free-standing (101) slab of tetragonal (P42/nmc) HfO₂ with 6 cation layers, indexed on a 3.6 × 3.6 × 5.2 Å cell, bare, doped with 1 Al for Hf and 1 interstitial H per 45 Å² cell, dopants in the middle layers | one-shot HSE06 on r²SCAN+rVV10 orbitals and geometries (remark: not checked against measurements; the doped film is only metastable; the k-mesh can miss a band edge) | ionization potential (IP) at the face with the higher vacuum level 7.90 eV | lower of the two faces' vacuum levels minus the valence band edge energy 7.86 eV | electron affinity Eea of the termination with the higher vacuum energy 2.12 eV | electron affinity χ at the face with the lower vacuum level 2.08 eV | calculated bandgap energy (counting any surface states) 5.8 eV
SiH₂ adsorption on Ru/Si-terminated CsCl-type RuSi(110) | r²SCAN+rVV10//rev-vdW-DF2 (remark: the same calculation in rev-vdW-DF2 missed its lab check) | E_f (vs. SiH₄(g), H₂(g)) -0.82 eV